1. C1 Si3 Ta4 [No. 221]: MACE-MPA-0 (machine-learned potential) (remark: doubtful: the cell and its end members may not have kept one structure) ΔE_mix vs. Fm-3m TaC and Fm-3m TaSi 229.0 meV atom⁻¹